Simulation summary

## low-density amorphous InGaZnO4 (5.24 g/cm³), O atom (bonded to 1 In and 2 Ga; 2.76 Å from the defect) at an O vacancy holding one H (charge -1; as H on metal; the missing O was bonded to 1 Ga and 2 Zn; nearest metals Zn at 1.3 Å, Zn at 1.6 Å, Ga at 1.7 Å, In at 3.1 Å and Zn at 3.5 Å)
LAK on r2SCAN geometries results
remark: such values missed their lab check; a learned potential made the glass; metals trap two of the electrons, and in HSE06 such forms are almost never as stable as charge +1
¹⁷O quadrupole coupling constant (C_Q): 5.45 MHz